Calculated properties

When MgLa₂Y (space group P4mm, no. 99) is calculated with SevenNet-l3i5 (machine-learned potential), the lowest zone-centre optic mode frequency (negative when imaginary) is 35.14 cm-1.